MACE-MPA-0 (machine-learned potential) run on LaMoO4 in C2/c finished: shear modulus (Hill average) = 39.16 GPa, Young's modulus (Hill average) = 105.5 GPa, Poisson's ratio (Hill average) = 0.347, longitudinal speed of sound in a polycrystal = 5.363 km/s, transverse speed of sound in a polycrystal = 2.593 km/s, elastic Debye temperature = 358.3 K
DFT (LDA) run on CsNa2Bi in Fm-3m finished: shear modulus (Hill average) = 11.18 GPa, Young's modulus (Hill average) = 28.27 GPa, elastic constant C11 = 40.34 GPa, elastic constant C12 = 9.88 GPa, elastic constant C44 = 9.07 GPa